Calculated properties

| Compound | System | Theory | Remark | Result |
|---|---|---|---|---|
| (2×2)-O/Ru(0001) (0.25 ML, hcp hollow) | Cl atom (bonded to Ru of the surface; one of 3 alike) of reacted SnCl4 (split into Cl3Sn (on O and Ru) and Cl (on Ru)), areal coverage of 0.99 per square nanometer | PBEsol ΔSCF on r2SCAN+rVV10 geometries | its lab check passed, but had no case like this; other products may be lower | chlorine 2p3/2 electron binding energy below the Fermi level after calibration against a single experimental peak 198.03 eV |
| pristine Mo(110) | Cl atom (in Cl2Mo; bonded to Mo, and to Mo of the surface) of the adsorbed product of the step MoCl3* → MoCl2* + Cl* (earlier: MoCl5 dissociates at its bond to Cl, then the fragment gives Cl to the face), areal coverage of 0.89 per square nanometer | r2SCAN ΔSCF on r2SCAN+rVV10 geometries | its lab check passed, but had no case like this; the product may have lower forms | chlorine 2p3/2 electron binding energy below the Fermi level after calibration against a single experimental peak 198.85 eV |
| hydroxylated α-Al2O3(0001), with 15.3 bridging OH per nm² | Cl atom (in Cl3Hf; bonded to Hf; accepting an H bond from O; Cl-Hf 2.44 Å) of the adsorbed product of the step O-H* + HfCl4 → O-HfCl3* + HCl, coverage 0.73 per nm² | HSE06 ΔSCF on r2SCAN+rVV10 geometries | its lab check passed, but had no case like this; the product may have lower forms | Cl 2p3/2 core-level binding energy (CLBE, from the surface's pre-adsorption vacuum level, aligned to one measured peak) 202.43 eV |
| pristine p(2×2)-reconstructed Si(100) with buckled dimers | Cl atom (bonded to Si of the surface) of reacted HCl (split into Cl (on Si) and H (on Si)), areal coverage of 0.85 per square nanometer | PBEsol ΔSCF on r2SCAN+rVV10 geometries | other products may be lower | Cl 2p3/2 core-level binding energy (CLBE, from the surface's pre-adsorption vacuum level, aligned to one measured peak) 203.96 eV |
| bare RuAl(110) surface | Cl atom (bonded to Al and 2 Ru of the surface) of reacted TaCl5 (split into Cl4Ta (on Al and Ru) and Cl (on Al and Ru)), areal coverage of 1.00 per square nanometer | r2SCAN ΔSCF on r2SCAN+rVV10 geometries | its lab check passed, but had no case like this; other products may be lower | chlorine 2p3/2 electron binding energy below the Fermi level after calibration against a single experimental peak 198.89 eV |
| NH2/NH-terminated β-Si3N4(0001) with 6.0 NH2 nm⁻² and 6.0 NH nm⁻² | Cl atom (in AlClH2N; bonded to Al; accepting an H bond from N) of the adsorbed product of the step N-AlMeCl* + NH3 → N-AlCl(NH2)* + CH4 (earlier: AlMe2Cl monomer binds at N-H and loses Me as CH4), areal coverage of 0.67 per square nanometer | PBEsol ΔSCF on r2SCAN+rVV10 geometries | its lab check passed, but had no case like this; the product may have lower forms | Cl 2p3/2 core-level binding energy (CLBE, from the surface's pre-adsorption vacuum level, aligned to one measured peak) 202.58 eV |
| silanol-terminated SiO2 (α-cristobalite, (101) face) with 4.9 single ≡Si–OH sites per nm² | Cl atom (in ClMoO2; bonded to Mo) of the adsorbed product of the step O-SiMe3* + MoO2Cl2 → O-MoO2Cl* + SiMe3Cl (earlier: SiMe3(NMe2) binds at O-H and loses NMe2 as HNMe2), areal coverage of 0.61 per square nanometer | r2SCAN ΔSCF on r2SCAN+rVV10 geometries | its lab check passed, but had no case like this; the product may have lower forms | Cl 2p3/2 core-level binding energy (CLBE, from the surface's pre-adsorption vacuum level, aligned to one measured peak) 205.49 eV |
| pristine Ir(111) | Cl atom (in Cl2In; bonded to In) of reacted InCl3 (split into Cl2In (on Ir) and Cl (on Ir)), areal coverage of 0.98 per square nanometer | r2SCAN ΔSCF on r2SCAN+rVV10 geometries | its lab check passed, but had no case like this; other products may be lower; a charge-transfer final state, so the main line may lie higher | chlorine 2p3/2 electron binding energy below the Fermi level after calibration against a single experimental peak 197.86 eV |
| bare CoSi2(111), ending in a Si-Co-Si trilayer | Cl atom (bonded to Al, and to Si of the surface; one of 2 alike) of intact adsorbed AlCl3, coverage 0.91 per nm² | RPBE ΔSCF on r2SCAN+rVV10 geometries | its lab check passed, but had no case like this | chlorine 2p3/2 electron binding energy below the Fermi level after calibration against a single experimental peak 199.03 eV |
| bare Rh(111) | Cl atom (bonded to 3 Rh of the surface; one of 3 alike) of reacted PCl3 (split into P (on Rh) and 3 × Cl (on Rh)), coverage 1.01 per nm² | RPBE ΔSCF on r2SCAN+rVV10 geometries | its lab check passed, but had no case like this; other products may be lower | chlorine 2p3/2 electron binding energy below the Fermi level after calibration against a single experimental peak 198.58 eV |
| hydroxylated monoclinic HfO2(-111) surface (2.3 terminal OH/nm², 2.3 bridging OH/nm²) | Cl atom (in Cl3Si; bonded to Si) of reacted SiCl4 (split into Cl3Si (on Hf and O) and Cl (on Hf)), areal coverage of 0.76 per square nanometer | PBEsol ΔSCF on r2SCAN+rVV10 geometries | its lab check passed, but had no case like this; other products may be lower | Cl 2p3/2 core-level binding energy (CLBE, from the surface's pre-adsorption vacuum level, aligned to one measured peak) 204.03 eV |
| pristine Cu(111) | Cl atom (bonded to Al) of intact adsorbed AlCl3, areal coverage of 1.14 per square nanometer | PBEsol ΔSCF on r2SCAN+rVV10 geometries | its lab check passed, but had no case like this | chlorine 2p3/2 electron binding energy below the Fermi level after calibration against a single experimental peak 198.41 eV |
| InGaZnO4 (amorphous, 6.9 surface OH per nm²) | Cl atom (bonded to Ta; Cl-Ta 2.35 Å) of intact adsorbed TaCl5, areal coverage of 0.86 per square nanometer | PBEsol ΔSCF on r2SCAN+rVV10 geometries | its lab check passed, but had no case like this; one small patch, and a learned potential made the glass; the surface is metastable, as it has a lower form; at best metastable, as a reacted form is lower; a bond of the surface opens | Cl 2p3/2 core-level binding energy (CLBE, from the surface's pre-adsorption vacuum level, aligned to one measured peak) 203.01 eV |